Ga8Ge2O15 (C2/m), (100) surface
functional: DFT (r2SCAN)
surface energy: 0.5 J/m2

Hf2BiN (P6_3/mmc, No. 194)
functional: DFT (r2SCAN)
shear modulus: 56 GPa
elastic modulus (E): 149 GPa

MgNb2O4 (Pnnm, No. 58)
functional: DFT (r2SCAN)
optical dielectric constant: 8.29
minimum optical phonon frequency at q = 0: 81 1/cm
highest Γ-point phonon frequency including LO–TO splitting: 738 1/cm

NH4Na2Tl3Be2InAlF14 (P1, No. 1)
functional: DFT (r2SCAN)
shear modulus: 15 GPa
elastic modulus (E): 40 GPa

(10-10) WC-type RuB surface
functional: DFT (r2SCAN)
surface energy: 2.8 J/m2

L12 Cu3Al (Pm-3m)
functional: DFT (r2SCAN)
Fermi velocity (RMS average): 11.92 10⁵ m/s
plasma frequency ωp along a: 9.27 eV
plasma frequency along the b axis: 9.27 eV
plasma frequency along the c axis: 9.27 eV

Sb2S5 (Ama2)
functional: r2SCAN+rVV10
K0: 13 GPa

BeB4 (Im-3m, No. 229)
functional: DFT (r2SCAN)
ΔHf: 1.0 eV per atom
measured: BeB4 (phase not stated): formation enthalpy -20.8 kcal/mol (298 K)

Ti3Al7C2 (P-3m1, No. 164)
functional: DFT (r2SCAN)
net magnetization: 0.0 Bohr magnetons per atom

CoGeO3 (C2/c, No. 15)
functional: r2SCAN+U
K0: 136 GPa

(201) Mo2TcGe surface (P4_2/mmc, No. 131)
functional: DFT (PBEsol)
surface energy: 2.5 J/m2

(101) SiC2 surface (P4_2/mmc, No. 131)
functional: DFT (r2SCAN)
workfunction: 4.9 eV

monoclinic As2Se3
functional: Meep, on r2SCAN+rVV10 with the gap of HSE06
polarization extinction ratio (PER) of the wire grid at 365 nm: 26.0 dB
wire-grid transmittance T at λ = 365 nm: 64 %

LiCaN (P2_1/c, No. 14), temperature: 300
functional: Boltzmann equation in PET-MAD, on a structure that the potential relaxed and DFT didn't
directionally averaged lattice contribution to the thermal conductivity at room temperature (MLFF + BTE): 2.04 W m-1 K-1
BTE-calculated κ_latt in the direction of easiest heat flow at room temperature (ML interatomic potential): 2.39 W m-1 K-1
lattice thermal conductivity along the least conductive direction at room temperature (BTE, machine-learned potential): 1.68 W m-1 K-1
anisotropy factor κ_lat(max)/κ_lat(min) at room temperature from the BTE with MLIP force constants: 1.42
mean phonon thermal conductivity κph at room temperature for isotopically pure material (Boltzmann transport, machine-learned force field): 2.05 W m-1 K-1
avg. phonon linewidth/frequency (300 K, BTE, ML potential): 3.69 %

Sr2Al3O6 (I-43m, No. 217), gap: G0W0
functional: G0W0@r2SCAN
computed Eg^dir (G0W0, no excitonic effects): 2.01 eV

Ga2Ge2O7 (C2/m, No. 12)
functional: hybrid DFT (HSE06)
computed direct band gap: 4.61 eV
D_calc: 5.32 g/cm3
E_compound − E_competing phases: 69 meV atom⁻¹